Calculated properties

| formula | space group | case | theory | remark | result |
|---|---|---|---|---|---|
| MgTa2O6 | C2/m | - | HSE12s+SOC | doubtful | hole effective mass (harmonic mean over directions) 2.335 m_0 |
| Ge2Si | P-3m1 | -1.5% biaxial strain in the (0001) plane | PET-MAD-S 1.6 (machine-learned potential) | - | strain energy Es 5.259 meV atom⁻¹; mean in-plane normal stress in the tension-positive convention -2.646 GPa |